Computed values

According to r²SCAN-L, VCuGa2 (P4/mmm) has a ΔHf of -0.2 eV/atom.
At the r²SCAN+D3(BJ) level, rhombohedral Zr6AlN (R-3, rhombohedral) shows a ΔHf of -0.6 eV/atom.
At the HSE06 hybrid DFT level, SrLa2SnO6 (R3) shows a ΔHf of -2.8 eV/atom.
At the DFT (PBEsol) level, monoclinic MnHgCl2 (C2/m, monoclinic) shows a ΔHf of -0.7 eV/atom.
According to BLYP+SOC, MgCd2Se3 (P63mc) (remark: doubtful: it includes the strain energy of another functional's geometry) has a ΔHf of -0.9 eV/atom.
According to HSE06 hybrid DFT, tetragonal Li4GaBr5 (I4/m, tetragonal) has a ΔHf of -1.4 eV/atom.
According to r2SCAN meta-GGA, Lu2ScF9 (R-3) has a ΔHf of -4.3 eV/atom.
According to r2SCAN meta-GGA, trigonal Mn2FePt9 (P-3m1, trigonal) has a ΔHf of -0.5 eV/atom.
According to r2SCAN meta-GGA, orthorhombic BeHgZnSe3 (Imm2, orthorhombic) has a ΔHf of -0.6 eV/atom.
At the DFT (PBEsol) level, Zr2RuZn (P4/mmm) shows a ΔHf of -0.4 eV/atom.
According to PET-OMAD-S (machine-learned potential), rhombohedral Ba2CuSi (R3m, rhombohedral) has a ΔHf of -0.3 eV/atom.
At the r2SCAN meta-GGA level, trigonal Sn2O (P-3m1, trigonal) shows a ΔHf of -0.4 eV/atom.
At the r2SCAN meta-GGA level, tetragonal NaAuZn2Sn (I4mm, tetragonal) shows a ΔHf of -0.2 eV/atom.
At the HSE06 hybrid DFT level, trigonal Cd3Hg3S4Se2 (P3m1, trigonal) shows a ΔHf of -0.5 eV/atom.
At the DFT (PBEsol) level, monoclinic Lu4N2Te2Se (C2/m, monoclinic) shows a ΔHf of -1.6 eV/atom.
According to DFT (PBEsol), Ga3P2As (Pmn21) has a ΔHf of -0.4 eV/atom.